r2SCAN meta-GGA run on DyAsO4 (I41/amd) finished: electrons per atom (filled shells, Dy 5d) = 1.1, band centre from the valence band top (filled shells, Dy 5d) = -2.73 eV, electrons per atom (filled shells, As 4s) = 0.5, band centre from the valence band top (filled shells, As 4s) = -7.86 eV, electrons per atom (filled shells, As 4p) = 1.2, band centre from the valence band top (filled shells, As 4p) = -4.37 eV